Calculated properties

Compound & Symmetry & System & Functional & Result \\
\hline
KBrF4 & I4/mcm & Cs substituting for K, 1 in 4 & r2SCAN meta-GGA & lattice parameter a 6.330 Å; unit-cell edge length c 11.26 Å; average distance from the dopant site to its 8 nearest neighbors 2.969 Å; change in average atomic volume 7.188 % \\
AuPtSn$_4$ & No. 123 & - & r2SCAN meta-GGA & lattice parameter a 4.662 Å; unit-cell edge length c 6.638 Å; mass density 9.980 g cm⁻³; ⟨d$_{NN}$⟩ 2.841 Å; minimum nearest-neighbour distance 2.831 Å \\
Hf$_2$Si (dihafnium silicide) & No. 140 & substitutional Ta impurity at the Hf site, site fraction 1/16 & r2SCAN meta-GGA & lattice parameter a 6.526 Å; unit-cell edge length c 5.163 Å; average distance from the dopant site to its 15 nearest neighbors 3.138 Å; change in average atomic volume -1.096 % \\
ε-indium(II) selenide & No. 187 & substitutional Ti impurity at the In site (site 2 of 2), site fraction 1/16 & r²SCAN+D3(BJ) & lattice parameter a 4.015 Å; unit-cell edge length c 16.88 Å; average distance from the dopant site to its 4 nearest neighbors 2.560 Å; change in average atomic volume -0.413 % \\